Simulation summary

Formula, Case, Functional, Result
gaseous HfO⁺, "doublet, cation of: hafnium monoxide", ωB97X-D3(BJ), internuclear separation R(Hf–O) 1.689 angstrom
first transition state in the aqueous cleavage of the Hf-O bond of Hf(OH)3-OSi(OH)3 (a cluster model of a silicate of Hf) by HF with H3O⁺, "3 further explicit waters, etchant at 1 mol/L, its parts already together, a path on which the metal first binds the new group; at this point: Hf-F forms", B3LYP-D4/C-PCM, Hf–O(leaving group) distance 1.994 angstrom; imaginary frequency magnitude 116 1/cm; hafnium–fluorine separation along the forming bond 2.876 angstrom; entering group–reaction centre–leaving group angle 76 °
reactant complex of the gas-phase reaction Hf(CH3O)3Cp + SiH(NH2)3 → HfH(CH3O)2Cp + Si(NH2)3(OCH3), singlet; second reactant: a molecular model of a hydride on nitride; surface modeled: silicon nitride, ωB97X-D3(BJ), interatomic distance R(Hf-O) for the bond cleaved during the reaction 1.99 angstrom; Mayer bond order (MBO) of the Hf–O bond cleaved during the reaction 0.85; interatomic distance R(Si-H) for the bond cleaved during the reaction 1.48 angstrom; Mayer bond order (MBO) of the Si–H bond cleaved during the reaction 0.96; r_Hf–H (bond formed during the reaction) 3.73 angstrom; Hf-H Mayer bond order (bond formed by the reaction) 0.00
the gas-phase reaction HfI4 + Si(OH)(OSiH3)3 → Hf(OH)I3 + SiI(OSiH3)3, second reactant: a molecular model of a lone silanol; surface modeled: silica, ωB97X-D3(BJ), "Hf–O internuclear separation for the new bond in the first-listed product 1.88 angstrom; Hf-O Mayer BO (bond formed, product 1) 1.18; Hirshfeld charge of Hf in the first product 0.53 e; interatomic distance R(Si-I) of the newly created bond in the second product 2.43 angstrom; Si-I Mayer BO (bond formed, product 2) 1.07; q(Si) (Hirshfeld, reaction site, second product) 0.53 e"
the gas-phase reaction HfCpCl3 + C6H5OH → Hf(OC6H5)Cl3 + CpH, "second reactant: a molecular model of a phenolic hydroxyl; surface modeled: an oxidised carbon mask, or a resist", ωB97X-D3(BJ), "Hf–O internuclear separation for the new bond in the first-listed product 1.89 angstrom; Hf-O Mayer BO (bond formed, product 1) 1.10; Hirshfeld charge of Hf in the first product 0.72 e; interatomic distance R(H-C) of the newly created bond in the second product 1.11 angstrom; H-C Mayer BO (bond formed, product 2) 0.92"
reactant complex of the gas-phase reaction Hf(N(CH3)2)3Cp + HOSiH2OSiH2OH → Hf(OSiH2OSiH2OH)(N(CH3)2)3 + CpH, singlet; path: proton relay through the neighboring OH; second reactant: a molecular model of a pair of neighbouring silanols; surface modeled: silica, ωB97X-D3(BJ), r_Hf–O (bond formed during the reaction) 2.25 angstrom; Hf-O Mayer bond order (bond formed by the reaction) 0.36; r_H–C (bond formed during the reaction) 4.53 angstrom; H-C Mayer bond order (bond formed by the reaction) 0.00; r_H–O (bond formed during the reaction) 1.92 angstrom; H-O Mayer bond order (bond formed by the reaction) 0.09
aqueous-phase HfF₃-OSi(OH)₃, "pre-attack state, target bond denoted by the dash", B3LYP-D4/C-PCM, Hf–O(leaving group) distance 1.948 angstrom
reactant complex of the gas-phase reaction Hf(CH3O)(MeCp)2(CH3) + HOSiH2OSiH2OH → Hf(OSiH2OSiH2OH)(MeCp)2(CH3) + CH3OH, singlet; second reactant: a molecular model of a pair of neighbouring silanols; surface modeled: silica, ωB97X-D3(BJ), interatomic distance R(Hf-O) for the bond cleaved during the reaction 2.04 angstrom; Mayer bond order (MBO) of the Hf–O bond cleaved during the reaction 0.67; interatomic distance R(H-O) for the bond cleaved during the reaction 0.98 angstrom; Mayer bond order (MBO) of the H–O bond cleaved during the reaction 0.85; r_Hf–O (bond formed during the reaction) 3.97 angstrom; Hf-O Mayer bond order (bond formed by the reaction) 0.04
gas-phase reaction Hf(CH3O)(MeCp)2(CH3) + HOSiH2OSiH2OH → Hf(OSiH2OSiH2OH)(MeCp)2(CH3) + CH3OH, second reactant: a molecular model of a pair of neighbouring silanols; surface modeled: silica, ωB97X-D3(BJ), reacting Hf-O bond length in reactant 1 1.95 angstrom; Mayer bond index for the Hf-O bond that reacts in the first reactant 1.03; Hirshfeld charge of Hf in the first reactant 0.56 e; second reactant's reacting H–O bond length 0.97 angstrom; H–O Mayer bond order in the second reactant (reacting bond) 0.93
first TS in the Hf-O bond-breaking reaction of HF₂⁻(aq) with the HfO₂ model cluster Hf(OH)₃-OHf(OH)₃, "1 further explicit water, etchant at 1 mol/L, a path on which the metal first binds the new group; at this point: Hf-F forms", B3LYP-D4/C-PCM, Hf–O(leaving group) distance 1.960 angstrom; imaginary frequency magnitude 92 1/cm; hafnium–fluorine separation along the forming bond 3.071 angstrom; entering group–reaction centre–leaving group angle 80 °
gas-phase reaction Hf(CH3O)3Cp + Si(NH2)4 → Hf(CH3O)2(NH2)Cp + Si(NH2)3(OCH3), second reactant: a molecular model of an amino group; surface modeled: silicon nitride, ωB97X-D3(BJ), reacting Hf-O bond length in reactant 1 1.94 angstrom; Mayer bond index for the Hf-O bond that reacts in the first reactant 1.02; Hirshfeld charge of Hf in the first reactant 0.73 e; second reactant's reacting Si–N bond length 1.72 angstrom; Si–N Mayer bond order in the second reactant (reacting bond) 1.18; silicon partial charge in reactant 2 (Hirshfeld scheme) 0.46 e
gas-phase reaction Hf(CH3O)3Cp + Si(NH2)4 → Hf(NHSi(NH2)3)(CH3O)2Cp + CH3OH, second reactant: a molecular model of an amino group; surface modeled: silicon nitride, ωB97X-D3(BJ), reacting Hf-O bond length in reactant 1 1.94 angstrom; Mayer bond index for the Hf-O bond that reacts in the first reactant 1.02; Hirshfeld charge of Hf in the first reactant 0.73 e; second reactant's reacting H–N bond length 1.01 angstrom; H–N Mayer bond order in the second reactant (reacting bond) 0.95
the gas-phase reaction Hf(CH3O)(MeCp)2(CH3) + SiH3OH → Hf(OSiH3)(CH3O)(MeCp)(CH3) + MeCpH, "second reactant: a molecular model of a lone silanol, in its smallest model; surface modeled: silica; MeCpH: 1-methylcyclopentadiene", ωB97X-D3(BJ), "Hf–O internuclear separation for the new bond in the first-listed product 1.97 angstrom; Hf-O Mayer BO (bond formed, product 1) 0.94; Hirshfeld charge of Hf in the first product 0.71 e; interatomic distance R(H-C) of the newly created bond in the second product 1.11 angstrom; H-C Mayer BO (bond formed, product 2) 0.92"